DFT results

We ran DFT-PBEsol on a neutral Pt vacancy in IrCo6Pt (space group Pmmm) (32-atom cell, from the pure elements) and found that its formation energy is 1.9 eV.
When the neutral point defect C_i in hexagonal In1 Ni6 Sn1 (space group P-6m2) (24-atom cell, from the pure elements) is calculated with DFT-HSE06 (remark: doubtful: it includes the strain energy of another functional's geometry), the formation energy is -0.3 eV.
When the neutral point defect Vac_Sc in tetragonal Au1 Mg1 Sc2 (space group P4/mmm) (32-atom cell, from the pure elements) is calculated with TM (remark: doubtful: it includes the strain energy of another functional's geometry), the formation energy is 1.8 eV.
When the neutral point defect Cu_Pd (site 3 of 5) in tetragonal Cu1 Pd14 Ta1 (space group P4/mmm) (32-atom cell, from the pure elements) is calculated with DFT-HSE06 (remark: doubtful: it includes the strain energy of another functional's geometry), the formation energy is -0.1 eV.
We ran r²SCAN+SOC on the neutral point defect Ta_Mo (site 2 of 3) in orthorhombic Mo3 Nb2 Ta1 (space group Pmma) (24-atom cell, from the pure elements) (remark: doubtful: it includes the strain energy of another functional's geometry) and found that its formation energy is 0.1 eV.
We ran GAM on the neutral point defect Vac_O in rhombohedral Ac1 O3 Sc1 (space group R-3c) (40-atom cell, from the pure elements) (remark: doubtful: it includes the strain energy of another functional's geometry) and found that its formation energy is 5.6 eV.
When the neutral point defect Ir_Ga in tetragonal Ga1 Ir1 Zr4 (space group P4/mcc) (24-atom cell, from the pure elements) is calculated with optB86b-vdW (remark: doubtful: it includes the strain energy of another functional's geometry), the formation energy is -0.5 eV.
When the neutral point defect Vac_Ru in hexagonal Al3 Ir1 Ru2 Sc3 (space group P-62m) (27-atom cell, from the pure elements) is calculated with SOGGA, the formation energy is 1.0 eV.
We ran DFT-r2SCAN on the neutral point defect Vac_Si (site 1 of 3) in tetragonal C5 Ge1 Si6 (space group P-4m2) (48-atom cell, from the pure elements) (remark: doubtful: it includes the strain energy of another functional's geometry) and found that its formation energy is -2.4 eV.
We ran DFT-HSE06 on a neutral S vacancy in Zn5S2SeTe2 (space group I-4m2) (30-atom cell, from the pure elements) and found that its formation energy is 3.5 eV.
We ran SevenNet-0 (machine-learned potential) on the neutral point defect Vac_B (site 1 of 3) in hexagonal B2 Cr1 (space group P6_3/mmc) (48-atom cell, B-rich) and found that its formation energy is 1.1 eV.
When the neutral point defect Vac_Si in trigonal Cs2 H6 Si1 (space group P-3m1) (54-atom cell, from the pure elements) is calculated with DFT-HSE06 (remark: doubtful: it includes the strain energy of another functional's geometry), the formation energy is 2.0 eV.
When a neutral Ti-on-Nb antisite in TiNbMoGa (space group P4mm) (32-atom cell, from the pure elements) is calculated with PET-OMAD-S (machine-learned potential), the formation energy is -0.4 eV.
We ran LAK on the neutral point defect H_i in tetragonal As1 Be1 H1 Sr1 (space group P4/nmm) (32-atom cell, from the pure elements) (remark: doubtful: it includes the strain energy of another functional's geometry) and found that its formation energy is 2.0 eV.
We ran PET-OMat-S (machine-learned potential) on the neutral point defect Vac_Mo (site 2 of 5) in orthorhombic Mo11 W1 (space group Immm) (24-atom cell, W-rich) and found that its formation energy is 3.1 eV.
We ran DFT-PBEsol on the neutral point defect Vac_Al (site 1 of 4) in orthorhombic Ag2 Al4 Mo1 Nb1 (space group Pmm2) (32-atom cell, from the pure elements) and found that its formation energy is 2.8 eV.